Simulation summary

compound  case  functional  remark  core-level Mg 2p3/2 binding-energy shift (relative to the substrate's own line) [eV]
bare MgO(100) surface  surface Mg atom (bonded to 5 O, and to O of the adsorbate; level with the adsorbate-free surface's top heavy atom; one of 2 alike) beside intact adsorbed CoCp(CO)2, surface concentration Γ = 0.71 nm⁻²  HSE06 ΔSCF on r2SCAN+rVV10 geometries  its lab check passed, but had no case like this  0.69